Computed values

MgPt₂Sn₃ in P4₂/mcm; DFT-r2SCAN; density ρ 9.81 g/cm3; formation energy with respect to competing phases 67 meV atom⁻¹; cohesive energy per atom 4.39 eV/atom; electronic density of states at the Fermi level N(EF) 0.28 per eV per atom
Ti₄Os₅Ge in P2₁/m, (001) face; DFT-r2SCAN; electron work function 4.2 eV